an isolated pair of neutral He and Te atoms, lowest electronic state found, relative to the separate atoms by scalar-relativistic PBE0 (remark: not checked against measurements) -> energy relative to the separated atoms at R = 2.4 Å 0.320 eV, energy relative to the separated atoms at R = 2.6 Å 0.165 eV, energy relative to the separated atoms at R = 2.8 Å 0.083 eV, energy relative to the separated atoms at R = 3 Å 0.039 eV
Ir [Fm-3m], free-standing (100) nanofilm (thickness 1.16 nm), 6 atomic layers, with 6.7 N atoms/nm² adsorbed in an ordered layer on the top face, 300 K, current along [001] by PBEsol + non-self-consistent spin-orbit coupling on rescaled r2SCAN geometries (remark: not checked against measurements) -> conductance per unit width in the ballistic limit 17.6 G₀/nm, Sharvin conductance per unit area 1.19 ×10¹⁵ S/m², ballistic conductance per unit area relative to bulk 0.609, relative conductivity σ/σ<sub>bulk</sub> (constant-τ approximation, same τ for both) 0.349, ballistic conductance normalized to the clean-film value in the same crystallographic direction 0.778
(110) facet of NiF<sub>2</sub>, reaction Ni* + 2 F* → Ni vacancy + NiF2(g) at a top Ni atom (originally bonded to 5 F), 1.20 nm² cell by HSE06-D3(BJ)//r2SCAN+rVV10 (remark: not checked against measurements) -> ΔE<sub>des</sub> of the etch product 5.15 eV
monoclinic HfO<sub>2</sub>, nearest-neighbor F<sub>i</sub>–H<sub>i</sub> pair, charge -1, spin 1/2, about C1 symmetry, nucleus: Hf with 7 O at 2.08 to 2.27 Å and 1 H at 2.42 Å, with the most spin by PBEsol on HSE06 geometries (remark: this charge is never the stable one) -> Voronoi spin population of the atom 0.254 electrons
HF-mediated Ge–O bond scission in the GeO<sub>2</sub> model cluster GeCl<sub>2</sub>(OH)-OGeH<sub>3</sub> in water, 3 further explicit waters, etchant at 1 mol/L, associative path by ωB97M-V/SMD//B3LYP-D4 (remark: this method missed its lab check; the change with temperature is unreliable; the vibrations don't confirm a saddle) -> largest free energy barrier at 80 °C measured from the reactants or any preceding minimum 51.1 kJ mol⁻¹, log10 k (Eyring, per bond, k in s⁻¹, 80 °C, 1 M etchant) 5.3
adsorbate-free Ru(0001), Ru atom (in C8H10O2Ru; bonded to 6 C, and to 2 Ru of the surface) of the adsorbed product of the step Ru(dmbd)(CO)3 → Ru(dmbd)(CO)2* + CO* (dmbd = 2,3-dimethylbutadiene), coverage 0.99 per nm² by RPBE ΔSCF on r2SCAN+rVV10 geometries (remark: not checked against measurements; the product may have lower forms; less sure for a transition metal in a compound) -> core-level Ru 3d5/2 binding-energy shift (relative to Ru bonded to 7 C in gaseous Ru(dmbd)(CO)3, after adding the adsorbate-free surface's work function) -2.26 eV
In-Ga-Zn oxide (amorphous, 1:4:1 metal atomic ratio), O atom (bonded to 1 In and 2 Ga; 3.18 Å from the defect) at an O vacancy (charge 0; the missing O was bonded to 3 Ga; nearest metals Ga at 1.6 Å, Ga at 1.7 Å, Ga at 2.4 Å, Ga at 2.8 Å and Ga at 3.2 Å) by HSE06 on r2SCAN geometries (remark: such values missed their lab check; a learned potential made the glass) -> ¹⁷O NMR quadrupolar coupling parameter C_Q 5.63 MHz
Si, nearest-neighbor Pt<sub>Si</sub>–Na<sub>i</sub> pair, net spin 0 μB at charge +1 and 1 μB at charge 0 by HISS (remark: the spin is unsure; such values missed their lab check) -> full width at half maximum of the emission band at 0 K for electron capture at charge +1 0.11 eV